1. Os adatom on a freestanding 2H-MoTe2 monolayer: DFT-HSE06 (remark: the same atoms are lower as another defect; not checked against measurements) binding energy of the free neutral atom to the sheet (positive if bound) 2.05 eV
2. W interstitial inside the layer of free-standing monolayer 2H-WS2: DFT-HSE06 (remark: the same atoms are lower as another defect; not checked against measurements) binding energy of the free neutral atom to the sheet (positive if bound) 1.76 eV